r2SCAN run on Mg4Sb2O9 in P-3c1, trigonal finished: Pugh ratio (K/G) = 1.71, longitudinal sound velocity vL = 7.47 km/s, transverse sound velocity = 4.28 km/s, average acoustic velocity = 4.76 km/s, θD = 642 K, amorphous limit of the lattice thermal conductivity = 1.8 W/m-K
r2SCAN+rVV10 run on IrI2Br in C2/m, monoclinic finished: average net Bader charge per Ir atom = 0.33 e, average net Bader charge per I atom = -0.02 e, average net Bader charge per Br atom = -0.29 e
r2SCAN run on HfN in P63/mmc finished: g(EF) = 0.10 per eV per atom
r2SCAN run on iridium silicide (Ir3Si5) in P21/c, monoclinic finished: modulus of rigidity = 119 GPa, modulus of elasticity in tension = 298 GPa, Poisson's coefficient ν = 0.25, volumetric mass density = 10.1 g/cm3, bulk modulus = 202 GPa, universal anisotropy index A^U = 0.14; vs lab value: density = 10.17 g/cm³ (monoclinic)
r2SCAN+U run on lithium plutonium oxide (Li2PuO4) in Pnma, orthorhombic finished: Pu–O nearest-neighbor distance = 1.86 Å, Li–O nearest-neighbor distance = 1.89 Å
r2SCAN+rVV10 run on uranium hafnium sulfide (UHfS4) in Imma, orthorhombic finished: average net Bader charge per U atom = 2.12 e, average net Bader charge per Hf atom = 2.21 e, average net Bader charge per S atom = -1.08 e
r2SCAN run on AlTi4N2S in P-6m2 finished: calculated E_gap = 0.00 eV
r2SCAN+U run on NaTaVO5 in C2/c finished: V–O nearest-neighbor distance = 1.78 Å, Ta–O nearest-neighbor distance = 1.95 Å, Na–O nearest-neighbor distance = 2.34 Å
r2SCAN run on calcium ruthenium gallium germanide (Ca3RuGa3Ge2) in P-62m, hexagonal finished: E_f = -0.52 eV per atom
r2SCAN run on Y2Pd12Ga7 intermetallic in P-3, trigonal finished: Pd–Ga nearest-neighbor distance = 2.49 Å, Y–Ga nearest-neighbor distance = 3.15 Å
r2SCAN run on Nb2V3Ni intermetallic in R-3m, rhombohedral finished: resistivity–mean free path product along the worst axis = 11.2 ×10⁻¹⁶ Ω m²
r2SCAN run on lanthanum aluminum germanide (La2AlGe2) in C2/m, monoclinic finished: g(EF) = 0.31 per eV per atom
r2SCAN run on SrPt2InSi in P4/nmm finished: Pt–Si nearest-neighbor distance = 2.36 Å, Pt–In nearest-neighbor distance = 2.81 Å, Sr–Pt nearest-neighbor distance = 3.28 Å
r2SCAN run on La8Au2Ga intermetallic in C2/m, monoclinic finished: Re(ε) at 633 nm = -11, imaginary part of the dielectric constant at a wavelength of 633 nm = 24
r2SCAN run on Hf4FeNi intermetallic in I422, tetragonal finished: mean Bader basin volume V_Bader of Hf = 17.6 Å^3, mean Bader basin volume V_Bader of Fe = 19.2 Å^3, mean Bader basin volume V_Bader of Ni = 18.8 Å^3
r2SCAN run on AgSn5As4 in I4/mmm finished: R(450 nm) = 77 %, R(550 nm) = 75 %, R(633 nm) = 73 %, R(650 nm) = 72 %